formula  system  method  remark  C_Q(⁷¹Ga) [MHz]
amorphous InGaZnO4  Ga atom (bonded to 4 O; to 5 O without the defect; 3.48 Å from the defect) at an O vacancy (charge +2; the missing O was bonded to 1 In, 1 Ga and 1 Zn; nearest metals Ga at 2.1 Å, Zn at 2.1 Å, In at 2.5 Å, Ga at 3.0 Å and Zn at 3.4 Å)  HSE06 on r2SCAN geometries  such values missed their lab check; a learned potential made the glass  29.1